DFT results

Q: What does r2SCAN+rVV10 give for a surface Ti atom (bonded to 7 Si, and to F of the adsorbate; 0.1 Å above the adsorbate-free surface's top heavy atom) beside intact adsorbed MoF6 on bare C54-phase TiSi2(001) (θ = 0.64 nm⁻²) (remark: the thin slab distorts; the surface is metastable, as it has a lower form; partly dissociated, with a bond stretched by over 18%; at best metastable, as a reacted form is lower; a bond of the surface opens)?
A: The shortest bond length Ti-Si is 2.53 Å, the longest bond length Ti-Si is 2.84 Å and the bond length Ti-F (to the adsorbate) is 1.93 Å.